Compound	System	Functional	Remark	Result
V_O+H complex in a-InZnO with In:Zn = 1:1	-	HSE06	a learned potential made the glass; not checked against measurements	standard deviation over sites of the reaction energy per H for filling the vacancy from H2 gas, charge state 0 empty and +1 filled, Fermi level at the CBM 0.32 eV; standard deviation over sites of the reaction energy per H for filling the vacancy from H2 gas, charge state +2 empty and +1 filled, Fermi level at the CBM 0.37 eV
Pca2₁ ZrO2 with 3.12% Ba on cation sites, compensated by vacancies on 1.56% of O sites	biaxially strained (-3%) (001) film, one Zr31BaO63 special quasi-random supercell, monodomain state, direction 1 the long axis and direction 3 the polar axis, with P measured from fluorite	LDA	not checked against measurements	piezoelectric stress coefficient e31 -0.40 C m⁻²; piezoelectric stress coefficient e32 -2.27 C m⁻²; piezoelectric stress coefficient e15 0.05 C m⁻²; piezoelectric stress coefficient e24 0.87 C m⁻²
P at the (10-12)[1-210] symmetric tilt grain boundary in hcp Ru	one solute atom per 0.69 nm²	r2SCAN	only its sign was checked against measurements	Δ(2γ_int) per solute atom in the Rice-Wang model, solute at its most stable site on either fracture surface (negative = embrittling) -1.73 eV; ΔW_sep (solute at its lowest-energy fracture-surface site) -0.40 J m-2
Ti-substituted Zn0.67Mg0.33O in the rocksalt structure (cation-site occupancy: 2.08% Ti, 2.08% compensating vacancies)	zero external stress, random alloy modelled by one Zn30Mg16TiO48 SQS	r2SCAN+rVV10	not checked against measurements	a-axis lattice parameter 4.235 Å